| crystal | space group | system | theory | result |
|---|---|---|---|---|
| zinc-blende InP | F-43m | C on P's site next to Se on P's site, charge 0, Cs symmetry | DFT-r2SCAN | mean distance from C to 4 In neighbours (for the defect's C, 64-site cell, one k-point) 2.226 Å; net spin moment 0 μB |
| bixbyite In2O3 | Ia-3 | defect pair of substitutional carbon on the oxygen site and substitutional fluorine on the oxygen site (C_{O}–F_{O}), C1-symmetric defect with net charge -1 | PBEsol at r2SCAN's lattice | mean distance from C to 4 In neighbours (for the defect's C) 2.131 Å; mean distance from F to 2 In neighbours (for the defect's F) 2.216 Å |